WVC2 (P-3m1, trigonal) | revPBE | heat of formation: -0.12 eV atom⁻¹
ordered Sr0.5Ca0.5WO4 (I-4, tetragonal) | GGA-PBEsol | heat of formation: -2.70 eV atom⁻¹
B2AsN (P-4m2, tetragonal) | r²SCAN (remark: doubtful) | heat of formation: 0.02 eV atom⁻¹
LiZnP (F-43m) | GGA-PBEsol | heat of formation: -0.55 eV atom⁻¹